Relaxed structures from a DFT study of these cases, among others:
- an antiparallel bilayer of GaSe-type InS on ZrSe2 in AbC AccA stacking; sites lettered from the bottom, anions in capitals, strained to a common lattice
- an antiparallel bilayer of GaSe-type InS on ZrSe2 in AbC BaaB stacking; sites lettered from the bottom, anions in capitals, strained to a common lattice
- an antiparallel bilayer of GaSe-type InS on ZrSe2 midway between AbC AccA and AbC BaaB stacking; sites lettered from the bottom, anions in capitals, strained to a common lattice
- an antiparallel bilayer of GaSe-type InS on ZrSe2 in AbC CbbC stacking; sites lettered from the bottom, anions in capitals, strained to a common lattice
- an antiparallel bilayer of GaSe-type InS on ZrSe2 sliding from AbC AccA to AbC BaaB stacking; sites lettered from the bottom, anions in capitals, strained to a common lattice
- an antiparallel bilayer of GaSe-type InS on ZrSe2 with its upper layer shifted 1/6 of the cell's long diagonal from AbC CbbC stacking; sites lettered from the bottom, anions in capitals, strained to a common lattice
- an antiparallel bilayer of GaSe-type InS on ZrSe2 with its upper layer shifted 5/12 of the cell's long diagonal from AbC CbbC stacking; sites lettered from the bottom, anions in capitals, strained to a common lattice
- an antiparallel bilayer of GaSe-type InS on ZrSe2 with its upper layer shifted 7/12 of the cell's long diagonal from AbC CbbC stacking; sites lettered from the bottom, anions in capitals, strained to a common lattice

They can include metastable forms, forms that only their symmetry keeps from distorting, and reference structures, such as a clean host or a free molecule. Many lattices were held, and may come from another functional.

A free-standing sheet (2 Se and 1 Zr atoms), relaxed in r2SCAN+rVV10:
3
Lattice="3.3116 -1.912 0 3.3116 1.912 0 0 0 18" pbc="T T F"
Se 0 0 7.446
Zr 2.208 0 9
Se 4.416 0 10.554

A free-standing sheet (2 In and 2 S atoms), relaxed in r2SCAN+rVV10:
4
Lattice="3.3116 -1.912 0 3.3116 1.912 0 0 0 20" pbc="T T F"
S 0 0 7.403
In 2.208 0 8.605
In 2.208 0 11.395
S 0 0 12.597

A free-standing sheet (2 In, 2 S, 2 Se and 1 Zr atoms), relaxed in r2SCAN+rVV10:
7
Lattice="3.3116 -1.912 0 3.3116 1.912 0 0 0 26" pbc="T T F"
Se 0 0 6.988
Zr 2.208 0 8.542
Se 4.416 0 10.095
S 4.416 0 13.809
In 2.208 0 15.011
In 2.208 0 17.802
S 4.416 0 19.003

A free-standing sheet (2 In, 2 S, 2 Se and 1 Zr atoms), relaxed in r2SCAN+rVV10 with the layers' lateral shift held:
7
Lattice="3.3116 -1.912 0 3.3116 1.912 0 0 0 26" pbc="T T F"
Se 0.001 0 7.135
Zr 2.211 0 8.69
Se 4.412 0 10.243
S 5.545 0 13.677
In 3.334 0 14.879
In 3.287 0 17.669
S 5.496 0 18.871

A free-standing sheet (2 In, 2 S, 2 Se and 1 Zr atoms), relaxed in r2SCAN+rVV10:
7
Lattice="3.3116 -1.912 0 3.3116 1.912 0 0 0 26" pbc="T T F"
Se 0 0 7.295
Zr 2.208 0 8.849
Se 4.416 0 10.403
S 0 0 13.486
In 4.416 0 14.687
In 4.416 0 17.478
S 0 0 18.679

A free-standing sheet (2 In, 2 S, 2 Se and 1 Zr atoms), relaxed in r2SCAN+rVV10 with the layers' lateral shift held:
7
Lattice="3.3116 -1.912 0 3.3116 1.912 0 0 0 26" pbc="T T F"
Se 6.622 0 7.272
Zr 2.207 0 8.826
Se 4.417 0 10.38
S 0.538 0 13.523
In 4.954 0 14.724
In 4.982 0 17.514
S 0.566 0 18.716

A free-standing sheet (2 In, 2 S, 2 Se and 1 Zr atoms), relaxed in r2SCAN+rVV10 with the layers' lateral shift held:
7
Lattice="3.3116 -1.912 0 3.3116 1.912 0 0 0 26" pbc="T T F"
Se 0 0 7.238
Zr 2.208 0 8.791
Se 4.416 0 10.345
S 1.098 0 13.555
In 5.512 0 14.756
In 5.526 0 17.547
S 1.11 0 18.748

A free-standing sheet (2 In, 2 S, 2 Se and 1 Zr atoms), relaxed in r2SCAN+rVV10 with the layers' lateral shift held:
7
Lattice="3.3116 -1.912 0 3.3116 1.912 0 0 0 26" pbc="T T F"
Se 0 0 7.248
Zr 2.209 0 8.801
Se 4.414 0 10.355
S 1.661 0 13.541
In 6.075 0 14.742
In 6.067 0 17.533
S 1.651 0 18.735

A free-standing sheet (2 In, 2 S, 2 Se and 1 Zr atoms), relaxed in r2SCAN+rVV10:
7
Lattice="3.3116 -1.912 0 3.3116 1.912 0 0 0 26" pbc="T T F"
Se 0 0 7.268
Zr 2.208 0 8.821
Se 4.416 0 10.376
S 2.208 0 13.507
In 0 0 14.708
In 0 0 17.498
S 2.208 0 18.7

A free-standing sheet (2 In, 2 S, 2 Se and 1 Zr atoms), relaxed in r2SCAN+rVV10 with the layers' lateral shift held:
7
Lattice="3.3116 -1.912 0 3.3116 1.912 0 0 0 26" pbc="T T F"
Se 6.622 0 7.125
Zr 2.205 0 8.679
Se 4.419 0 10.232
S 3.29 0 13.685
In 1.086 0 14.887
In 1.124 0 17.677
S 3.331 0 18.879

A free-standing sheet (2 Se and 1 Zr atoms), relaxed in rev-vdW-DF2:
3
Lattice="3.3107 -1.9114 0 3.3107 1.9114 0 0 0 18" pbc="T T F"
Se 0 0 7.435
Zr 2.207 0 9
Se 4.414 0 10.565

A free-standing sheet (2 In and 2 S atoms), relaxed in rev-vdW-DF2:
4
Lattice="3.3106 -1.9114 0 3.3106 1.9114 0 0 0 20" pbc="T T F"
S 0 0 7.368
In 2.207 0 8.6
In 2.207 0 11.4
S 0 0 12.632

A free-standing sheet (2 In, 2 S, 2 Se and 1 Zr atoms), relaxed in rev-vdW-DF2:
7
Lattice="3.3107 -1.9114 0 3.3107 1.9114 0 0 0 26" pbc="T T F"
Se 0 0 7.002
Zr 2.207 0 8.569
Se 4.414 0 10.134
S 4.414 0 13.737
In 2.207 0 14.972
In 2.207 0 17.773
S 4.414 0 19.005

A free-standing sheet (2 In, 2 S, 2 Se and 1 Zr atoms), relaxed in rev-vdW-DF2 with the layers' lateral shift held:
7
Lattice="3.3107 -1.9114 0 3.3107 1.9114 0 0 0 26" pbc="T T F"
Se 0.001 0 7.139
Zr 2.21 0 8.706
Se 4.41 0 10.271
S 5.547 0 13.613
In 3.336 0 14.847
In 3.283 0 17.649
S 5.491 0 18.881

A free-standing sheet (2 In, 2 S, 2 Se and 1 Zr atoms), relaxed in rev-vdW-DF2:
7
Lattice="3.3107 -1.9114 0 3.3107 1.9114 0 0 0 26" pbc="T T F"
Se 0 0 7.294
Zr 2.207 0 8.86
Se 4.414 0 10.428
S 0 0 13.425
In 4.414 0 14.659
In 4.414 0 17.461
S 0 0 18.693

A free-standing sheet (2 In, 2 S, 2 Se and 1 Zr atoms), relaxed in rev-vdW-DF2 with the layers' lateral shift held:
7
Lattice="3.3107 -1.9114 0 3.3107 1.9114 0 0 0 26" pbc="T T F"
Se 6.62 0 7.271
Zr 2.207 0 8.837
Se 4.416 0 10.404
S 0.536 0 13.462
In 4.951 0 14.696
In 4.981 0 17.498
S 0.567 0 18.729

A free-standing sheet (2 In, 2 S, 2 Se and 1 Zr atoms), relaxed in rev-vdW-DF2 with the layers' lateral shift held:
7
Lattice="3.3107 -1.9114 0 3.3107 1.9114 0 0 0 26" pbc="T T F"
Se 0 0 7.239
Zr 2.207 0 8.805
Se 4.414 0 10.372
S 1.097 0 13.492
In 5.511 0 14.726
In 5.524 0 17.528
S 1.11 0 18.759

A free-standing sheet (2 In, 2 S, 2 Se and 1 Zr atoms), relaxed in rev-vdW-DF2 with the layers' lateral shift held:
7
Lattice="3.3107 -1.9114 0 3.3107 1.9114 0 0 0 26" pbc="T T F"
Se 0 0 7.249
Zr 2.209 0 8.815
Se 4.412 0 10.383
S 1.661 0 13.478
In 6.073 0 14.712
In 6.065 0 17.514
S 1.651 0 18.746

A free-standing sheet (2 In, 2 S, 2 Se and 1 Zr atoms), relaxed in rev-vdW-DF2:
7
Lattice="3.3107 -1.9114 0 3.3107 1.9114 0 0 0 26" pbc="T T F"
Se 0 0 7.265
Zr 2.207 0 8.83
Se 4.414 0 10.398
S 2.207 0 13.448
In 0 0 14.682
In 0 0 17.483
S 2.207 0 18.715

A free-standing sheet (2 In, 2 S, 2 Se and 1 Zr atoms), relaxed in rev-vdW-DF2 with the layers' lateral shift held:
7
Lattice="3.3107 -1.9114 0 3.3107 1.9114 0 0 0 26" pbc="T T F"
Se -0.001 0 7.13
Zr 2.204 0 8.696
Se 4.418 0 10.262
S 3.287 0 13.62
In 1.084 0 14.854
In 1.126 0 17.656
S 3.332 0 18.888

A free-standing sheet (2 Se and 1 Zr atoms), relaxed in optB86b-vdW:
3
Lattice="3.3034 -1.9072 0 3.3034 1.9072 0 0 0 18" pbc="T T F"
Se 0 0 7.431
Zr 2.202 0 9
Se 4.405 0 10.569

A free-standing sheet (2 In and 2 S atoms), relaxed in optB86b-vdW:
4
Lattice="3.3034 -1.9072 0 3.3034 1.9072 0 0 0 20" pbc="T T F"
S 0 0 7.367
In 2.202 0 8.603
In 2.202 0 11.397
S 0 0 12.633

A free-standing sheet (2 In, 2 S, 2 Se and 1 Zr atoms), relaxed in optB86b-vdW:
7
Lattice="3.3034 -1.9072 0 3.3034 1.9072 0 0 0 26" pbc="T T F"
Se 0 0 6.999
Zr 2.202 0 8.569
Se 4.405 0 10.138
S 4.405 0 13.739
In 2.202 0 14.977
In 2.202 0 17.773
S 4.405 0 19.009

A free-standing sheet (2 In, 2 S, 2 Se and 1 Zr atoms), relaxed in optB86b-vdW with the layers' lateral shift held:
7
Lattice="3.3034 -1.9072 0 3.3034 1.9072 0 0 0 26" pbc="T T F"
Se 0.001 0 7.135
Zr 2.205 0 8.705
Se 4.4 0 10.274
S 5.536 0 13.615
In 3.331 0 14.853
In 3.274 0 17.65
S 5.477 0 18.885

A free-standing sheet (2 In, 2 S, 2 Se and 1 Zr atoms), relaxed in optB86b-vdW:
7
Lattice="3.3034 -1.9072 0 3.3034 1.9072 0 0 0 26" pbc="T T F"
Se 0 0 7.288
Zr 2.202 0 8.858
Se 4.405 0 10.429
S 0 0 13.429
In 4.405 0 14.667
In 4.405 0 17.463
S 0 0 18.699

A free-standing sheet (2 In, 2 S, 2 Se and 1 Zr atoms), relaxed in optB86b-vdW with the layers' lateral shift held:
7
Lattice="3.3034 -1.9072 0 3.3034 1.9072 0 0 0 26" pbc="T T F"
Se 6.606 0 7.265
Zr 2.202 0 8.835
Se 4.406 0 10.405
S 0.534 0 13.466
In 4.94 0 14.704
In 4.971 0 17.5
S 0.566 0 18.735

A free-standing sheet (2 In, 2 S, 2 Se and 1 Zr atoms), relaxed in optB86b-vdW with the layers' lateral shift held:
7
Lattice="3.3034 -1.9072 0 3.3034 1.9072 0 0 0 26" pbc="T T F"
Se 0 0 7.232
Zr 2.203 0 8.802
Se 4.405 0 10.373
S 1.095 0 13.496
In 5.499 0 14.734
In 5.512 0 17.531
S 1.108 0 18.766

A free-standing sheet (2 In, 2 S, 2 Se and 1 Zr atoms), relaxed in optB86b-vdW with the layers' lateral shift held:
7
Lattice="3.3034 -1.9072 0 3.3034 1.9072 0 0 0 26" pbc="T T F"
Se 0 0 7.242
Zr 2.204 0 8.811
Se 4.403 0 10.382
S 1.658 0 13.484
In 6.06 0 14.721
In 6.051 0 17.518
S 1.647 0 18.753

A free-standing sheet (2 In, 2 S, 2 Se and 1 Zr atoms), relaxed in optB86b-vdW:
7
Lattice="3.3034 -1.9072 0 3.3034 1.9072 0 0 0 26" pbc="T T F"
Se 0 0 7.258
Zr 2.202 0 8.827
Se 4.405 0 10.399
S 2.202 0 13.452
In 0 0 14.69
In 0 0 17.486
S 2.202 0 18.721

A free-standing sheet (2 In, 2 S, 2 Se and 1 Zr atoms), relaxed in optB86b-vdW with the layers' lateral shift held:
7
Lattice="3.3034 -1.9072 0 3.3034 1.9072 0 0 0 26" pbc="T T F"
Se 6.606 0 7.126
Zr 2.199 0 8.696
Se 4.409 0 10.265
S 3.278 0 13.623
In 1.08 0 14.861
In 1.125 0 17.657
S 3.326 0 18.892

A free-standing sheet (2 Se and 1 Zr atoms), relaxed in LDA:
3
Lattice="3.2536 -1.8785 0 3.2536 1.8785 0 0 0 18" pbc="T T F"
Se 0 0 7.448
Zr 2.169 0 9
Se 4.338 0 10.552

A free-standing sheet (2 In and 2 S atoms), relaxed in LDA:
4
Lattice="3.2536 -1.8785 0 3.2536 1.8785 0 0 0 20" pbc="T T F"
S 0 0 7.414
In 2.169 0 8.629
In 2.169 0 11.371
S 0 0 12.586

A free-standing sheet (2 In, 2 S, 2 Se and 1 Zr atoms), relaxed in LDA:
7
Lattice="3.2536 -1.8785 0 3.2536 1.8785 0 0 0 26" pbc="T T F"
Se 0 0 7.117
Zr 2.169 0 8.671
Se 4.338 0 10.222
S 4.338 0 13.725
In 2.169 0 14.945
In 2.169 0 17.689
S 4.338 0 18.904

A free-standing sheet (2 In, 2 S, 2 Se and 1 Zr atoms), relaxed in LDA with the layers' lateral shift held:
7
Lattice="3.2536 -1.8785 0 3.2536 1.8785 0 0 0 26" pbc="T T F"
Se 0 0 7.259
Zr 2.171 0 8.812
Se 4.336 0 10.365
S 5.444 0 13.598
In 3.273 0 14.818
In 3.233 0 17.562
S 5.403 0 18.777

A free-standing sheet (2 In, 2 S, 2 Se and 1 Zr atoms), relaxed in LDA:
7
Lattice="3.2536 -1.8785 0 3.2536 1.8785 0 0 0 26" pbc="T T F"
Se 0 0 7.434
Zr 2.169 0 8.986
Se 4.338 0 10.543
S 0 0 13.398
In 4.338 0 14.618
In 4.338 0 17.362
S 0 0 18.577

A free-standing sheet (2 In, 2 S, 2 Se and 1 Zr atoms), relaxed in LDA with the layers' lateral shift held:
7
Lattice="3.2536 -1.8785 0 3.2536 1.8785 0 0 0 26" pbc="T T F"
Se 6.506 0 7.407
Zr 2.169 0 8.959
Se 4.339 0 10.515
S 0.526 0 13.436
In 4.865 0 14.656
In 4.896 0 17.4
S 0.558 0 18.616

A free-standing sheet (2 In, 2 S, 2 Se and 1 Zr atoms), relaxed in LDA with the layers' lateral shift held:
7
Lattice="3.2536 -1.8785 0 3.2536 1.8785 0 0 0 26" pbc="T T F"
Se 0 0 7.369
Zr 2.169 0 8.921
Se 4.338 0 10.477
S 1.075 0 13.47
In 5.413 0 14.691
In 5.432 0 17.435
S 1.094 0 18.65

A free-standing sheet (2 In, 2 S, 2 Se and 1 Zr atoms), relaxed in LDA with the layers' lateral shift held:
7
Lattice="3.2536 -1.8785 0 3.2536 1.8785 0 0 0 26" pbc="T T F"
Se 0 0 7.376
Zr 2.17 0 8.927
Se 4.337 0 10.484
S 1.629 0 13.46
In 5.965 0 14.679
In 5.964 0 17.423
S 1.626 0 18.638

A free-standing sheet (2 In, 2 S, 2 Se and 1 Zr atoms), relaxed in LDA:
7
Lattice="3.2536 -1.8785 0 3.2536 1.8785 0 0 0 26" pbc="T T F"
Se 0 0 7.392
Zr 2.169 0 8.942
Se 4.338 0 10.5
S 2.169 0 13.43
In 0 0 14.65
In 0 0 17.393
S 2.169 0 18.609

A free-standing sheet (2 In, 2 S, 2 Se and 1 Zr atoms), relaxed in LDA with the layers' lateral shift held:
7
Lattice="3.2536 -1.8785 0 3.2536 1.8785 0 0 0 26" pbc="T T F"
Se 0 0 7.245
Zr 2.168 0 8.797
Se 4.34 0 10.351
S 3.239 0 13.609
In 1.072 0 14.828
In 1.098 0 17.572
S 3.267 0 18.788

A free-standing sheet (2 In, 2 S, 2 Se and 1 Zr atoms), relaxed in r2SCAN+rVV10 with the layers' lateral shift held:
7
Lattice="3.3116 -1.912 0 3.3116 1.912 0 0 0 26" pbc="T T F"
Se 3.311 1.91 7.191
Zr 2.208 -0.002 8.745
Se 4.416 0.004 10.298
S 1.1 0.452 13.602
In 5.514 0.456 14.804
In 5.524 0.502 17.594
S 1.108 0.502 18.796
